Computed values

| formula | symmetry | case | method | remark | conduction-band effective mass [m_0] |
|---|---|---|---|---|---|
| GeTiO3 | - | nanosheet | r2SCAN+rVV10 | - | 5.51 |
| InSc5N6 | P2/m | under biaxial strain of +1.6% in the (001) plane | PBE | - | 0.29 |
| ordered Sn0.25Si0.75O2 | C2/m | shear strain of +3% between the [100] and [010] directions | PBE | - | 0.35 |
| ordered Hf0.5Zr0.5S0.75Se1.25 | P3m1 | under biaxial strain of +3% in the (0001) plane | PBE+D3(BJ) | - | 0.55 |
| ordered InGa0.5Al0.5O3 | P-6m2 | under biaxial strain of +2% in the (11-20) plane | LDA | - | 0.23 |
| VNb2TaO10 | Pm | under uniaxial strain of -1.5% in the [100] direction | PBE+D3(BJ) | doubtful | 1.56 |
| α-cadmium orthotellurate | - | - | PBEsol | - | 0.17 |
| Sn3CdO4 | P4mm | - | PBE+D3(BJ) | - | 0.92 |